Computed values

EuPtSi in P213, no. 198 by r2SCAN meta-GGA -> square root of the per-axis mean-square displacement (MSD) of Eu at 0 K 0.039 angstrom, square root of the per-axis mean-square displacement (MSD) of Pt at 0 K 0.033 angstrom, square root of the per-axis mean-square displacement (MSD) of Si at 0 K 0.050 angstrom
Nb2F5 in Im-3m by r2SCAN meta-GGA -> square root of the per-axis mean-square displacement (MSD) of Nb at 0 K 0.033 angstrom, square root of the per-axis mean-square displacement (MSD) of F at 0 K 0.062 angstrom
LaRhIn5 in P4/mmm by r2SCAN meta-GGA -> square root of the per-axis mean-square displacement (MSD) of La at 0 K 0.034 angstrom, square root of the per-axis mean-square displacement (MSD) of Rh at 0 K 0.037 angstrom, square root of the per-axis mean-square displacement (MSD) of In at 0 K 0.041 angstrom
Sr6MnIn(BO3)6 in P-1 by r²SCAN+U -> square root of the per-axis mean-square displacement (MSD) of Sr at 0 K 0.040 angstrom, square root of the per-axis mean-square displacement (MSD) of Mn at 0 K 0.038 angstrom, square root of the per-axis mean-square displacement (MSD) of In at 0 K 0.033 angstrom, square root of the per-axis mean-square displacement (MSD) of B at 0 K 0.052 angstrom, square root of the per-axis mean-square displacement (MSD) of O at 0 K 0.058 angstrom
Rb4CdCl6 in R-3c, no. 167 by r²SCAN+rVV10 -> square root of the per-axis mean-square displacement (MSD) of Rb at 0 K 0.056 angstrom, square root of the per-axis mean-square displacement (MSD) of Cd at 0 K 0.045 angstrom, square root of the per-axis mean-square displacement (MSD) of Cl at 0 K 0.064 angstrom
SrMgH4 in Cmc21, no. 36 by r2SCAN meta-GGA -> square root of the per-axis mean-square displacement (MSD) of Sr at 0 K 0.047 angstrom, square root of the per-axis mean-square displacement (MSD) of Mg at 0 K 0.058 angstrom, square root of the per-axis mean-square displacement (MSD) of H at 0 K 0.147 angstrom
skutterudite SrRu4Sb12 by r2SCAN meta-GGA -> square root of the per-axis mean-square displacement (MSD) of Sr at 0 K 0.051 angstrom, square root of the per-axis mean-square displacement (MSD) of Ru at 0 K 0.033 angstrom, square root of the per-axis mean-square displacement (MSD) of Sb at 0 K 0.035 angstrom
Ca3In2As4 in Pnnm, no. 58 by r²SCAN+rVV10 -> square root of the per-axis mean-square displacement (MSD) of Ca at 0 K 0.055 angstrom, square root of the per-axis mean-square displacement (MSD) of In at 0 K 0.040 angstrom, square root of the per-axis mean-square displacement (MSD) of As at 0 K 0.043 angstrom
La2CuFeO6 in R-3, no. 148 by r²SCAN+U -> square root of the per-axis mean-square displacement (MSD) of La at 0 K 0.034 angstrom, square root of the per-axis mean-square displacement (MSD) of Cu at 0 K 0.034 angstrom, square root of the per-axis mean-square displacement (MSD) of Fe at 0 K 0.036 angstrom, square root of the per-axis mean-square displacement (MSD) of O at 0 K 0.060 angstrom
Ti3P-type Ta3Ge by r2SCAN meta-GGA -> square root of the per-axis mean-square displacement (MSD) of Ta at 0 K 0.028 angstrom, square root of the per-axis mean-square displacement (MSD) of Ge at 0 K 0.034 angstrom
CaMgO2 in Pmmn by r2SCAN meta-GGA -> square root of the per-axis mean-square displacement (MSD) of Ca at 0 K 0.043 angstrom, square root of the per-axis mean-square displacement (MSD) of Mg at 0 K 0.053 angstrom, square root of the per-axis mean-square displacement (MSD) of O at 0 K 0.056 angstrom
SrNi2P2 in I4/mmm, no. 139 by r2SCAN meta-GGA -> square root of the per-axis mean-square displacement (MSD) of Sr at 0 K 0.043 angstrom, square root of the per-axis mean-square displacement (MSD) of Ni at 0 K 0.047 angstrom, square root of the per-axis mean-square displacement (MSD) of P at 0 K 0.051 angstrom
ScPtAl in Pnma, no. 62 by r2SCAN meta-GGA -> square root of the per-axis mean-square displacement (MSD) of Sc at 0 K 0.047 angstrom, square root of the per-axis mean-square displacement (MSD) of Pt at 0 K 0.032 angstrom, square root of the per-axis mean-square displacement (MSD) of Al at 0 K 0.050 angstrom
ZnPdF6 in R-3, no. 148 by r2SCAN meta-GGA -> square root of the per-axis mean-square displacement (MSD) of Zn at 0 K 0.043 angstrom, square root of the per-axis mean-square displacement (MSD) of Pd at 0 K 0.033 angstrom, square root of the per-axis mean-square displacement (MSD) of F at 0 K 0.062 angstrom
Mg3InGaO6 in R3m by r2SCAN meta-GGA -> square root of the per-axis mean-square displacement (MSD) of Mg at 0 K 0.049 angstrom, square root of the per-axis mean-square displacement (MSD) of In at 0 K 0.033 angstrom, square root of the per-axis mean-square displacement (MSD) of Ga at 0 K 0.035 angstrom, square root of the per-axis mean-square displacement (MSD) of O at 0 K 0.053 angstrom
SrMnPF in P4/nmm, no. 129 by r2SCAN meta-GGA -> square root of the per-axis mean-square displacement (MSD) of Sr at 0 K 0.041 angstrom, square root of the per-axis mean-square displacement (MSD) of Mn at 0 K 0.044 angstrom, square root of the per-axis mean-square displacement (MSD) of P at 0 K 0.050 angstrom, square root of the per-axis mean-square displacement (MSD) of F at 0 K 0.061 angstrom
Mg30MnFeO32 in Pmmm, no. 47 by r²SCAN+U -> square root of the per-axis mean-square displacement (MSD) of Mg at 0 K 0.047 angstrom, square root of the per-axis mean-square displacement (MSD) of Mn at 0 K 0.039 angstrom, square root of the per-axis mean-square displacement (MSD) of Fe at 0 K 0.038 angstrom, square root of the per-axis mean-square displacement (MSD) of O at 0 K 0.051 angstrom
DyNiB4 in I4/mmm, no. 139 by r2SCAN meta-GGA -> square root of the per-axis mean-square displacement (MSD) of Dy at 0 K 0.030 angstrom, square root of the per-axis mean-square displacement (MSD) of Ni at 0 K 0.037 angstrom, square root of the per-axis mean-square displacement (MSD) of B at 0 K 0.054 angstrom
GdYV2O8 in I-4m2, no. 119 by r2SCAN meta-GGA -> square root of the per-axis mean-square displacement (MSD) of Gd at 0 K 0.031 angstrom, square root of the per-axis mean-square displacement (MSD) of Y at 0 K 0.036 angstrom, square root of the per-axis mean-square displacement (MSD) of V at 0 K 0.037 angstrom, square root of the per-axis mean-square displacement (MSD) of O at 0 K 0.061 angstrom
WO2 (tungsten dioxide) in P42/mnm, no. 136 by r²SCAN+U -> square root of the per-axis mean-square displacement (MSD) of W at 0 K 0.025 angstrom, square root of the per-axis mean-square displacement (MSD) of O at 0 K 0.052 angstrom
SrPdCd2 in Cmcm, no. 63 by r2SCAN meta-GGA -> square root of the per-axis mean-square displacement (MSD) of Sr at 0 K 0.046 angstrom, square root of the per-axis mean-square displacement (MSD) of Pd at 0 K 0.043 angstrom, square root of the per-axis mean-square displacement (MSD) of Cd at 0 K 0.044 angstrom
V3Co20B6 in Fm-3m, no. 225 by r2SCAN meta-GGA -> square root of the per-axis mean-square displacement (MSD) of V at 0 K 0.043 angstrom, square root of the per-axis mean-square displacement (MSD) of Co at 0 K 0.037 angstrom, square root of the per-axis mean-square displacement (MSD) of B at 0 K 0.057 angstrom
AlPTe4 in P-42c, no. 112 by r²SCAN+rVV10 -> square root of the per-axis mean-square displacement (MSD) of Al at 0 K 0.058 angstrom, square root of the per-axis mean-square displacement (MSD) of P at 0 K 0.053 angstrom, square root of the per-axis mean-square displacement (MSD) of Te at 0 K 0.047 angstrom
LiGeBO4 in I-4, no. 82 by r2SCAN meta-GGA -> square root of the per-axis mean-square displacement (MSD) of Li at 0 K 0.083 angstrom, square root of the per-axis mean-square displacement (MSD) of Ge at 0 K 0.035 angstrom, square root of the per-axis mean-square displacement (MSD) of B at 0 K 0.050 angstrom, square root of the per-axis mean-square displacement (MSD) of O at 0 K 0.053 angstrom